DFT results

Gd3Si2O8Br(100) surface (Ima2); r²SCAN (remark: perhaps lowered by a distortion); surface energy γ 1.0 J m⁻²
PtAg7(100) surface (Fm-3m); r²SCAN; surface energy γ 1.1 J m⁻²
In3SbSe6 (P-1); HSE; HSE06 minimum same-k energy spacing from the lowest conduction band to the next near the conduction band minimum (up to 5 eV) 0.07 eV
alpha-PdBi2 (C2/m); r2SCAN+rVV10; unscreened plasma frequency along a 4.28 eV; ω_p,b 5.22 eV; intraband plasma frequency for c-axis polarisation 5.16 eV; maximum plasma frequency over all directions 5.22 eV
In4GeS4 (Pa-3); HSE; calculated E_gap 2.1 eV
MoPt2Si3 (Pmc2_1); r²SCAN; G-modulus 104 GPa; E 267 GPa
Re2C (R3m); r²SCAN; heat of formation 0.0 eV/atom
epsilon-Hf3N2; r²SCAN; intraband plasma energy at the r2SCAN level 3.61 eV; line resistivity at 8 nm linewidth and 300 K (square cross-section, r2SCAN) 37.7 μΩ cm; ρ_ph(77 K) from Ziman's resistivity formula 3.72 μΩ cm; Drude momentum relaxation time at room temperature calculated with r²SCAN 12.8 fs; r2SCAN relative temperature coefficient of the electron-phonon resistivity, d(ln ρ)/dT, at room temperature 0.409 % per K; resistivity anisotropy ρ_max/ρ_min (r2SCAN) 1.82
LaY5Cu4 (P4/mmm); r²SCAN; mean atomic volume 24 Å³ per atom
Ta2Co3Ge (P6_3/mmc); r²SCAN; D_calc 13.07 g/cm³; E_compound − E_competing phases 77 meV/atom; cohesive energy 5.89 eV/atom; density of states at the Fermi level 0.89 per eV per atom
CsK2Sc(PO4)2 (P-3m1); HSE; calculated E_g^dir 6.28 eV; calculated E_g^SOC 6.14 eV
Li2HgSiTe4 (I-42m); r2SCAN+rVV10; magnetization M 0.0 μB/atom